Computed values

Crystal & Functional & Remark & Valence-band edge of the film above that of the substrate [eV] & Conduction-band edge of the film above that of the substrate [eV] \\
\hline
film of cesium fluoride (110) on zinc orthostannate (010) [spinel (110)], lattice match 2 & r2SCAN+rVV10 with HSE06 band edges & - & -2.05 & 2.48 \\
film of Ba$_{2}$ZrO$_{4}$(001) on indium fluoride (11$\bar{2}$0) & r2SCAN+rVV10 with HSE06 band edges & - & 5.33 & 3.50 \\
Pnma Sr3SiO(010) on Pnna GeAsSe(001) & r2SCAN+rVV10 with HSE06 band edges & - & 1.73 & 0.140 \\
film of praseodymium bromide (10$\bar{1}$0) on Ag$_{2}$ZnSiS$_{4}$(010) & r2SCAN+rVV10 with HSE06 band edges & 4f levels left out & -1.02 & 0.305 \\
film of magnesium fluoride (101) on barium iodide (001) & r2SCAN+rVV10 with HSE06 band edges & - & -4.80 & 0.939 \\
film of sodium fluoride (100) on cubic zirconia(111) & r2SCAN+rVV10 with HSE06 band edges & - & -2.32 & 1.52 \\
film of potassium fluoride (100) on Ba$_{3}$As$_{2}$O$_{8}$(01$\bar{1}$2) & r2SCAN+rVV10 with HSE06 band edges & - & -1.61 & 0.523 \\
Fm-3m Ar(111) on Cmc21 K2S3(110) & r2SCAN+rVV10 with HSE06 band edges & - & -6.54 & 1.50 \\
film of potassium bromide (100) on barium hydride iodide (001), lattice match 2 & r2SCAN+rVV10 with HSE06 band edges & - & -0.563 & 1.46 \\
film of strontium fluoride (110) on strontium pyroniobate (010) & r2SCAN+rVV10 with HSE06 band edges & - & -2.55 & 2.47 \\
film of tetragonal zirconia(001) on calcium sulfide (100) & r2SCAN+rVV10 with HSE06 band edges & - & -2.89 & -0.594 \\
film of barium stannate (110) on uranium trioxide (110), lattice match 2 & r2SCAN+rVV10 with HSE06 band edges & - & -0.466 & -0.220 \\
film of tin(IV) fluoride (001) on lead zirconate (100), lattice match 2 & r2SCAN+rVV10 with HSE06 band edges & - & -5.13 & -3.12 \\
film of scandium nitride (100) on yttrium nitride (100) & r2SCAN+rVV10 with HSE06 band edges & - & 0.298 & 0.157 \\
film of cubic cadmium sulfide (100) on osmium diphosphide (101) & r2SCAN+rVV10 with HSE06 band edges & - & -1.01 & -0.275 \\
Fm-3m NiO(100) on Fm-3m LiF(100) & r2SCAN+rVV10 with HSE06 band edges & - & 3.87 & -3.35 \\
film of lead fluoride (110) on copper indium diselenide (110) & r2SCAN+rVV10 with HSE06 band edges & - & -2.55 & 2.14 \\
film of magnesium fluoride (110) on lithium niobite (0001), lattice match 2 & r2SCAN+rVV10 with HSE06 band edges & - & -8.48 & -1.21 \\
film of LiTa$_{3}$O$_{8}$(110) on RbDyO$_{2}$(10$\bar{1}$4) & r2SCAN+rVV10 with HSE06 band edges & 4f levels left out & -2.72 & -2.85 \\
film of calcium sulfide (100) on Bi$_{2}$MoO$_{6}$(110) & r2SCAN+rVV10 with HSE06 band edges & - & 1.46 & 1.81 \\
film of rhombohedral alumina(0001) on sodium bismuthate (0001) & r2SCAN+rVV10 with HSE06 band edges & - & 1.26 & 6.83 \\
film of tin dioxide (110) on boron arsenide (110) & r2SCAN+rVV10 with HSE06 band edges & - & -2.74 & -1.65 \\
film of sodium chloride (110) on indium monoselenide (0001) (P6$_{3}$/mmc) & r2SCAN+rVV10 with HSE06 band edges & - & -1.95 & 3.62 \\
film of potassium fluoride (100) on RbO(011) & r2SCAN+rVV10 with HSE06 band edges & - & -4.99 & -0.0912 \\